First-principles data

Task: estimate the r2SCAN shifted to the HSE06 gap result for Sm<sub>2</sub>ThS<sub>5</sub> in No. 62 (remark: 4f levels left out).
Answer: calculated onset–gap separation (E<sub>onset</sub> − E<sub>gap</sub>) 0.37 eV, photon energy hν at the 10 per micron onset of direct absorption 3.61 eV, direct absorption coefficient at 589 nm 0.00 per μm and theoretical maximum power conversion efficiency of a 0.5 μm thick solar cell from direct absorption 9.5 %

Q: What does DFT (r2SCAN) give for V3MnFe2 in P4/mmm?
A: The avg. Bader vol. (V) is 11.2 Å3, the avg. Bader vol. (Mn) is 14.9 Å3 and the avg. Bader vol. (Fe) is 15.1 Å3.

Q: What does r2SCAN+rVV10 give for KAcCu2Sb2 in P-3m1?
A: The DOS(E<sub>F</sub>) (with SOC) is 0.16 per eV per atom.

Task: estimate the DFT (r2SCAN) result for LaMgInGe<sub>2</sub> in No. 156.
Answer: shortest Mg–Ge bond length 2.71 Å, shortest In–Ge bond length 2.76 Å and shortest La–Ge bond length 3.13 Å

Q: What does DFT (r2SCAN) give for Zr<sub>6</sub>FeCo in No. 38?
A: The ΔE<sub>f</sub> is -0.07 eV/atom.

Task: estimate the r2SCAN+rVV10 result for ordered Sc<sub>2</sub>Te<sub>2.5</sub>Se<sub>0.5</sub> in No. 12.
Answer: N(E<sub>F</sub>) 0.17 per eV per atom

Task: estimate the DFT (r2SCAN) result for MgRh2Zn in P4/mmm.
Answer: hyperbolic bandwidth 0.00 eV and mean imaginary part of the interband dielectric function from 800 to 2500 nm 22

Q: What does DFT (r2SCAN) give for YPt3Ga2 in P63/mmc?
A: The avg. Bader vol. (Y) is 14.0 Å3, the avg. Bader vol. (Pt) is 21.2 Å3 and the avg. Bader vol. (Ga) is 12.6 Å3.

Q: What does DFT (r2SCAN) give for LaPtAs in No. 194?
A: The ε′(633 nm) is 7.8 and the Im(ε) at 633 nm is 12.

Q: What does DFT (r2SCAN) give for Ba<sub>2</sub>BN<sub>2</sub>Cl in No. 166?
A: The E_above_hull is 0.0 meV/atom, the cohesive energy of the solid is 5.21 eV/atom and the D<sub>calc</sub> is 3.96 g cm⁻³.
As measured, Ba2BN2Cl (cubic) has a density of 4.44 g/cm³ (173 K, calculated from X-ray cell).

Task: estimate the r2SCAN+rVV10 result for Rb<sub>2</sub>MnSiS<sub>4</sub> in No. 70.
Answer: a-axis hole mass m<sub>h</sub>,a 5.3 m_e and effective mass of holes in the b direction 7.8 m_e

Task: estimate the hybrid DFT (HSE06) result for ordered Hg<sub>0.25</sub>Zn<sub>0.75</sub>S in No. 31.
Answer: calculated direct gap E<sub>g</sub>^dir 2.41 eV, calculated electronic band gap E<sub>g</sub> with SOC included 2.41 eV and calculated minimum vertical band gap in the presence of SOC 2.41 eV

Task: estimate the r2SCAN+SOC result for SrHfV<sub>2</sub>O<sub>8</sub> in No. 12.
Answer: magnitude of the valence-band spin splitting 0.00 meV, valence-band spin-splitting coefficient α 0.00 eV Å, spin splitting of the conduction band 0.00 meV and conduction band spin splitting parameter α<sub>c</sub> 0.00 eV Å

Task: estimate the DFT (r2SCAN) result for BaNi<sub>3</sub>S<sub>3</sub> in No. 176.
Answer: shortest Ni–S bond length 2.30 Å and shortest Ba–S bond length 3.26 Å

Task: estimate the DFT (r2SCAN) result for Ti<sub>2</sub>TaRh<sub>3</sub> in No. 123.
Answer: ε′(633 nm) 2.3 and Im(ε) at 633 nm 24

Task: estimate the DFT (r2SCAN) result for TiNb<sub>12</sub>Al<sub>3</sub> in No. 47.
Answer: elastic stiffness constant C<sub>44</sub> 42.6 GPa, elastic stiffness constant C<sub>55</sub> 43.8 GPa and elastic stiffness constant C<sub>66</sub> 40.2 GPa